DFT results

Formula, System, Method, Remark, Activation energy for migration in the (0 0 1) plane [eV]
aluminum nitride, "chromium interstitial migration, wurtzite, charge state 0", RPA+ on r2SCAN's orbitals, "At the highest saddle the closed shell isn't the lowest electronic state; If the spin changes on the way, to 4 unpaired electrons, the barrier in r2SCAN could be as low as 1.31 eV; If the spin changes on the way, to 4 unpaired electrons, the barrier in HSE06 could be as low as 1.23 eV; If the spin changes on the way, to 2 unpaired electrons, the barrier in r2SCAN in the smaller cell could be as low as 1.58 eV; this method missed its lab check", 2.72